DFT results

Within MACE-MPA-0 (machine-learned potential), Co₂RhRu (#166) is found to have a lowest optical phonon at the zone centre (negative if imaginary) of 85.01 cm⁻¹. Sr3BAsO3 (P63/mmc) was studied in GGA-PBE, where its lowest optical phonon at the zone centre (negative if imaginary) equals 58.23 cm⁻¹.